First-principles data

1. benzotriazole adsorbed on bare monoclinic HfO2(-111), coverage 0.76 per nm², reacted: split into C6H4N3 (on Hf) and H (on O), 1 N-H bond opened: HSE06-D3//r2SCAN+rVV10 (remark: other products may be lower) reactive adsorption energy from the gas (negative if exothermic) -2.65 eV